{"compound": "CsCl-type BaO", "space_group": "Pm-3m", "method": "revTPSS", "electron band mass [m₀]": 0.45, "observed": "BaO (phase not stated): electron mass 0.59 m_e (600 K, Hall mobility)"}
{"compound": "Mo₂S₂SeTe", "system": "isolated sheet, +0.8% in-plane biaxial strain", "method": "r2SCAN", "electron band mass [m₀]": 0.50}
{"compound": "LaAg₅Se₄", "space_group": "C2/m, No. 12", "method": "r2SCAN", "minimum first-shell coordination distance d_min of La [angstrom]": 3.015, "distance from lanthanum to the furthest atom in its first coordination sphere [angstrom]": 3.075}
{"compound": "Ga5PAs4", "space_group": "Imm2", "method": "PET-OMat-S (machine-learned potential)", "average volume per atom [Å³ per atom]": 23.2}
{"compound": "C₆H₅FN₂", "space_group": "P1̄, No. 2", "system": "under 3 GPa pressure", "method": "r²SCAN+D3(BJ)", "remark": "doubtful", "hole effective mass m_h* harmonically averaged over directions [m₀]": 4.140}
{"compound": "MoRuSi", "space_group": "Pnma, No. 62", "method": "PET-OMat-S (machine-learned potential)", "remark": "without LO-TO splitting", "highest-frequency Γ mode without LO–TO splitting [1/cm]": 415}
{"compound": "Gd₂CN₂O₂", "space_group": "P3̄m1, No. 164", "method": "PBEsol", "average volume per atom [Å³ per atom]": 14.2}
{"compound": "Nb₅Ru", "space_group": "P4/mmm, No. 123", "system": "under biaxial strain of +2% in the (001) plane", "method": "r2SCAN", "average volume per atom [Å³ per atom]": 17.6}
{"compound": "Sn₂Hg₂SeTe₃", "space_group": "R3̄m, No. 166", "system": "at the lattice parameters of Pb₂Hg₂SeTe₃", "method": "optB88-vdW", "average DOS within approximately ±0.2 eV of the Fermi level [states/eV per atom]": 0.308}
{"compound": "Y₄Hf₃", "space_group": "I4/mmm, No. 139", "system": "under biaxial strain of +3% in the (001) plane", "method": "PET-OMat-S (machine-learned potential)", "E_strained − E_unstrained [meV atom⁻¹]": 8.624, "average in-plane stress (tensile positive) [GPa]": 1.621}
{"compound": "SnTaSTe₃", "space_group": "P3m1, No. 156", "method": "rVV10", "E_f [eV per atom]": -0.25}
{"compound": "YPt₂Sn", "space_group": "P6₃/mmc, No. 194", "system": "uniaxial strain ∥ [11̄00]: -3%", "method": "PBEsol", "average volume per atom [Å³ per atom]": 19.6}